Q: What does transition-state theory on optB88-vdW//r²SCAN+rVV10 give for the reaction N-H* + Hf(NMe2)4 → N-Hf(NMe2)3* + HNMe2 (Hf(NMe2)4 = tetrakis(dimethylamido)hafnium) on aminated m-HfO₂(001) slab carrying bridge-bonded NH₂ (3.8 nm⁻²) and bridge-bonded OH (3.8 nm⁻²) (at a gas pressure of 10 Pa, in a 1.06 nm² simulation cell) (remark: r2SCAN+rVV10 missed its lab check on sticking probabilities; crowded by its periodic images; the slab has a lower form; with estimated vibrations)?
A: The base-10 logarithm of the per-site net rate in s⁻¹ at 150 °C, assuming no competing reactions is 2.3, the base-10 logarithm of the per-site net rate in s⁻¹ at 250 °C, assuming no competing reactions is 0.7, the base-10 logarithm of the per-site net rate in s⁻¹ at 350 °C, assuming no competing reactions is -0.4 and the base-10 logarithm of the per-site net rate in s⁻¹ at 450 °C, assuming no competing reactions is -1.1.

Q: What does transition-state theory on rev-vdW-DF2//r²SCAN+rVV10 give for the reaction Al(iBu)3 → Al(iBu)2* + iBu* (Al(iBu)3 = triisobutylaluminium) at a full inhibitor layer of butanethiol (bound by BuSH → C4H9S* + ½ H2; 5.7 per nm²) on bare (0001) face of ruthenium (at a gas pressure of 10 Pa, in a 1.57 nm² simulation cell) (remark: not checked against measurements; a surface atom is drawn up, over an unknown barrier; from a constrained structure, not a true saddle; the final products' energy is unknown; the top may be a constrained point on the way into the layer; with estimated vibrations)?
A: The base-10 logarithm of the per-site net rate in s⁻¹ at 150 °C, assuming no competing reactions is -82.5, the base-10 logarithm of the per-site net rate in s⁻¹ at 250 °C, assuming no competing reactions is -67.2 and the base-10 logarithm of the per-site net rate in s⁻¹ at 350 °C, assuming no competing reactions is -56.8.

Q: What does transition-state theory on optB88-vdW//r²SCAN+rVV10 give for the reaction C5H9O2* → C5H9O* + O* at a full inhibitor layer of pivalic acid (bound by tBuCOOH → C5H9O2* + ½ H2; 3.9 per nm²) on clean TiN(100) (surface cell area 1.78 nm²) (remark: r2SCAN+rVV10 missed its lab check on layers' densities and losses; faster ways of decomposing weren't searched; the loss may only thin the layer; the product can fall back, so it assumes a further step that takes 1 s; the products may lie far above their lowest places; with estimated vibrations)?
A: The base-10 logarithm of the per-site net rate in s⁻¹ at 150 °C, assuming no competing reactions is -20.4, the base-10 logarithm of the per-site net rate in s⁻¹ at 250 °C, assuming no competing reactions is -16.5, the base-10 logarithm of the per-site net rate in s⁻¹ at 350 °C, assuming no competing reactions is -13.9 and the base-10 logarithm of the per-site net rate in s⁻¹ at 450 °C, assuming no competing reactions is -12.0.

Task: estimate the transition-state theory on HSE06-D3(BJ)//r²SCAN+rVV10 result for the reaction [C4H9O3P]H* + Ru(EtCp)(dmpd) → [C4H9O3P]Ru(EtCp)* + Hdmpd (Ru(EtCp)(dmpd) = (2,4-dimethylpentadienyl)(ethylcyclopentadienyl)ruthenium) at a full inhibitor layer of butylphosphonic acid (bound by BuPO3H2 + OH* → PC4H10O3* + H2O; 3.4 per nm²) on OH-terminated amorphous SiO₂ (4.1 OH nm⁻²) (at a gas pressure of 10 Pa, in a 1.45 nm² simulation cell) (remark: not checked against measurements; a higher saddle may lie on the way; an unconfirmed saddle; one patch of a glass that a learned potential made; the separated products may be too high; the slab has a lower form; with estimated vibrations).
Answer: base-10 logarithm of the per-site net rate in s⁻¹ at 150 °C, assuming no competing reactions -12.4, base-10 logarithm of the per-site net rate in s⁻¹ at 250 °C, assuming no competing reactions -10.2 and base-10 logarithm of the per-site net rate in s⁻¹ at 350 °C, assuming no competing reactions -8.7

Q: What does transition-state theory on rev-vdW-DF2//r²SCAN+rVV10 give for the reaction Cu(hfac)2 → Cu(hfac)* + hfac* (Cu(hfac)2 = bis(hexafluoroacetylacetonato)copper) at a full inhibitor layer of butanethiol (bound by BuSH → C4H9S* + ½ H2; 6.1 per nm²) on bare (111) face of copper (at a gas pressure of 10 Pa, in a 1.48 nm² simulation cell) (remark: not checked against measurements; a surface atom is drawn up, over an unknown barrier; from a constrained structure, not a true saddle; the product can fall back, so it assumes a further step that takes 1 s; with estimated vibrations)?
A: The base-10 logarithm of the per-site net rate in s⁻¹ at 150 °C, assuming no competing reactions is -23.7, the base-10 logarithm of the per-site net rate in s⁻¹ at 250 °C, assuming no competing reactions is -21.8 and the base-10 logarithm of the per-site net rate in s⁻¹ at 350 °C, assuming no competing reactions is -20.5.

Q: What does transition-state theory on optB88-vdW//r²SCAN+rVV10 give for the reaction HfCp2Me2 → Hf(C5H5)2Me* + Me* (HfCp2Me2 = bis(cyclopentadienyl)dimethylhafnium) at a full inhibitor layer of butanethiol (bound by BuSH → C4H9S* + ½ H2; 6.1 per nm²) on bare W(110) (1.48 nm² cell, gas at 10 Pa) (remark: not checked against measurements; a surface atom is drawn up, over an unknown barrier; from a constrained structure, not a true saddle; the final products' energy is unknown; with estimated vibrations)?
A: The base-10 logarithm of the per-site net rate in s⁻¹ at 150 °C, assuming no competing reactions is -95.2, the base-10 logarithm of the per-site net rate in s⁻¹ at 250 °C, assuming no competing reactions is -77.7 and the base-10 logarithm of the per-site net rate in s⁻¹ at 350 °C, assuming no competing reactions is -65.9.